formula, case, theory, remark, stable charge with the Fermi level at the VBM of 4H-SiC [e], stable charge with the Fermi level at the CBM of 4H-SiC [e]
C substituting for Si near the interface of nitrided SiO₂ with 4H-SiC(112̄0), "4H-SiC side, 0.9 Å from interface no. 1", HISS, one site in one model; shallow levels aren't counted, 1, -1